First-principles data

| compound | space group | system | theory | remark | formation enthalpy [eV per atom] | experiment |
|---|---|---|---|---|---|---|
| SnGeBi₂S₅ | R3m | - | rev-vdW-DF2 | - | -0.42 | - |
| ordered Al₂CTe₀.₅Se₀.₅ | R3m | - | r²SCAN+D3(BJ) | - | -0.22 | - |
| Na3Li3Sb2 | P3m1 | - | r²SCAN | doubtful: it includes the strain energy of another functional's geometry | -0.61 | - |
| RhCu₅Al₂ | R-3m | - | GGA-PBEsol | doubtful: it includes the strain energy of another functional's geometry | -0.24 | - |
| GeTi₂O₆ | C222 | - | MACE-MPA-0 (machine-learned potential) | - | -2.72 | - |
| InScZnO₄ | R3m | - | GGA-PBE | doubtful: it includes the strain energy of another functional's geometry | -2.12 | - |
| ordered ZnSe₀.₈Te₀.₂ | I-4m2 | - | r²SCAN | doubtful: it includes the strain energy of another functional's geometry | -0.77 | - |
| ordered Ga₀.₅In₀.₅As₀.₂₅Sb₀.₇₅ | Pm | - | GGA-PBEsol | - | -0.12 | - |
| cobalt monosilicide (CoSi) | P6₃/mmc | optimized from the NiAs prototype | GGA-PBEsol | - | -0.44 | CoSi (P213): formation enthalpy -100 kJ/mol (298 K) |
| YAlN₂ | P-6m2 | - | PET-OMat-S (machine-learned potential) | - | -1.12 | - |
| ordered Na₀.₅Li₀.₅TaO₃ | R3 | - | GGA-PBEsol | doubtful | -2.74 | - |
| In₂GaP₃ | Cm | - | MACE-MPA-0 (machine-learned potential) | - | -0.28 | - |
| Mo₆GaSb | Pm-3 | - | PET-OMAD-S (machine-learned potential) | - | -0.08 | - |
| NbWAl₆ | P4/mmm | - | r²SCAN | - | -0.31 | - |
| ordered Ba₀.₅Sr₀.₅MnO₃ | P4/mmm | - | rSCAN | not the ground state; doubtful: it includes the strain energy of another functional's geometry | -2.53 | - |
| PbTaCSn | R3m | - | LDA | doubtful: it includes the strain energy of another functional's geometry | 0.36 | - |